First-principles data

According to DFT (r2SCAN), CaPt2ZnSi in P4/nmm has a density of states within about 0.2 eV of the Fermi energy of 0.416 states/eV per atom, a C11 of 152.1 GPa, a C12 of 72.06 GPa, a C13 of 122.2 GPa, a C33 of 177.8 GPa and a C44 of 42.46 GPa. At the hybrid DFT (HSE06) level, Hf2Ti4AuSb in Pm shows a density of states within about 0.2 eV of the Fermi energy of 0.616 states/eV per atom.